{"formula": "Sc10As3P3", "sg": "P-62m", "xc": "r²SCAN", "magnetic moment [Bohr magnetons per atom]": 0.00}
{"formula": "PrCuSi", "sg": "P6_3/mmc", "xc": "r²SCAN", "ρ × λ (worst axis) [×10⁻¹⁶ Ω m²]": 59.4}